Computed values

When LuPtSn [P6̄2m] is calculated with r2SCAN, the density is 12.96 g/cm³, the energy above competing phases is -138 meV/atom, the cohesive energy is 5.52 eV/atom and the states at Fermi level is 0.29 per eV per atom.